First-principles data

clean (0001) facet of Ru, bis(ethylcyclopentadienyl)ruthenium adsorbed on a full inhibitor layer of p-toluidine (bound by toluidine → C7H8N* + ½ H2; 1.9 per nm²), less one molecule per cell,, 1.57 nm² supercell
functional: r2SCAN+rVV10
shortest distance from the molecule's Ru to the surface's Ru: 2.53 Å
shortest distance from the molecule's C to the surface's Ru: 2.11 Å
height of the precursor's Ru above the undisturbed layer's top heavy atom: -0.7 Å
net Bader charge of the adsorbed molecule: -0.47 e